## HfO2(-111) (monoclinic, clean surface), O atom (bonded to H and C, and to Hf of the surface; donating an H bond to O) of intact adsorbed CF3COOH, adsorbed at a surface density of 0.76 × 10¹⁴ per cm²
r²SCAN+rVV10 results
remark: at best metastable, as a reacted form is lower; a bond of the surface opens
bond distance R(O–H): 1.00 Å
bond distance R(O–C): 1.47 Å
O(adsorbate)-Hf(surface) bond distance: 2.24 Å
H···acceptor distance of the hydrogen bond donated to O: 1.81 Å
z coordinate relative to the highest non-hydrogen atom of the slab without adsorbate: 0.7 Å

## chlorinated rutile TiO2(110), with 2.6 terminal Cl and 2.6 bridging Cl per nm², surface O atom (bonded to H and 2 Ti; donating an H bond to Br; 1.2 Å below the adsorbate-free surface's top heavy atom) beside reacted HBr (split into Br (on Ti) and H (on O)), adsorbed at a surface density of 0.87 × 10¹⁴ per cm²
r²SCAN+rVV10 results
remark: other products may be lower
bond distance R(O–H): 0.98 Å
shortest O–Ti bond: 1.93 Å
maximum O–Ti bond length: 2.01 Å
H···acceptor distance of the hydrogen bond donated to Br: 2.36 Å

## (101) face of alpha-cristobalite SiO2 carrying 4.9 hydroxyls per square nanometre as single silanols, surface O atom (bonded to H and Si, and to In of the adsorbate; level with the adsorbate-free surface's top heavy atom) beside the adsorbed product of the step O-InEt2* + O3 → O-InEt(OOOEt)* (earlier: InEt3 binds at O-H and loses Et as C2H6), adsorbed at a surface density of 0.61 × 10¹⁴ per cm²
r²SCAN+rVV10 results
remark: the product may have lower forms
bond distance R(O–H): 0.97 Å
bond distance R(O–Si): 1.66 Å
surface–adsorbate O–In bond length: 2.37 Å

## clean hexagonal La2O3(0001), surface O atom (bonded to H and 3 La; 0.5 Å above the adsorbate-free surface's top heavy atom) beside reacted H2S (split into SH (on La) and H (on O)), adsorbed at a surface density of 0.83 × 10¹⁴ per cm²
r²SCAN+rVV10 results
remark: other products may be lower
bond distance R(O–H): 0.96 Å
shortest O–La bond: 2.58 Å
maximum O–La bond length: 2.60 Å

## surface-hydroxylated (0001) α-Al2O3 (areal density of bridging OH = 15.3 nm⁻²), O atom (in a molecule with no bond to the surface; bonded to H and O; accepting an H bond from O) of intact adsorbed H2O2, adsorbed at a surface density of 0.73 × 10¹⁴ per cm²
r²SCAN+rVV10 results
bond distance R(O–H): 0.97 Å
bonded O–O distance: 1.45 Å
H-to-acceptor distance in the hydrogen bond received from oxygen: 1.94 Å
z coordinate relative to the highest non-hydrogen atom of the slab without adsorbate: 2.7 Å

## Si(100)-(2×1), with one OH and one H on each dimer, and every OH on the same side of the row, surface O atom (bonded to H and Si, and to Ti of the adsorbate; level with the adsorbate-free surface's top heavy atom) beside intact adsorbed Ti(OMe)4, coverage 0.85 per nm²
r²SCAN+rVV10 results
remark: the surface is metastable, as it has a lower form; at best metastable, as a reacted form is lower
bond distance R(O–H): 0.97 Å
bond distance R(O–Si): 1.69 Å
surface–adsorbate O–Ti bond length: 2.30 Å

## ZrO2(-111) (monoclinic, hydroxylated, bridging OH at 4.5 nm⁻²), surface O atom (bonded to H and Zr, and to Ti of the adsorbate; 0.9 Å above the adsorbate-free surface's top heavy atom) beside intact adsorbed TiCl4, adsorbed at a surface density of 0.75 × 10¹⁴ per cm²
r²SCAN+rVV10 results
remark: a bond of the surface opens
bond distance R(O–H): 0.96 Å
bond distance R(O–Zr): 2.17 Å
surface–adsorbate O–Ti bond length: 1.98 Å

## hydroxylated wz-ZnO(0001) (5.6 μ-OH nm⁻²), surface O atom (bonded to H and Zn, and to B of the adsorbate; donating an H bond to O; 0.6 Å above the adsorbate-free surface's top heavy atom) beside intact adsorbed BF3, adsorbed at a surface density of 0.92 × 10¹⁴ per cm²
r²SCAN+rVV10 results
remark: the slab has an unscreened polarization field; a bond of the surface opens
bond distance R(O–H): 1.04 Å
bond distance R(O–Zn): 1.99 Å
surface–adsorbate O–B bond length: 1.43 Å
H···acceptor distance of the hydrogen bond donated to O: 1.49 Å